r²SCAN+rVV10 run on a-Si3N4 surface bearing 4.3 NH2 groups and 4.3 NH groups per nm², reaction N-H* + MoCp2H2 → N-MoH2(C5H5)* + CpH (MoCp2H2 = bis(cyclopentadienyl)dihydridomolybdenum) at a full inhibitor layer of acetic acid (bound by AcOH + NH2* → C2H3O2* + NH3; 4.3 per nm²), slab cell with a surface area of 1.16 nm² (remark: not checked against measurements; its edge-sharing tetrahedra may be unusually reactive; one patch of a glass that a learned potential made; other bonds change too; the slab has a lower form) finished: ΔE_rxn (separated reactants → adsorbed products) = 1.20 eV, reaction energy between isolated reactants and isolated products = 2.28 eV